HfTiV2Si8 (space group Cm) / PBEsol (remark: doubtful: it includes the strain energy of another functional's geometry) / energy of mixing from TiVSi4 and HfVSi4 in the Amm2 structure 9.430 meV/atom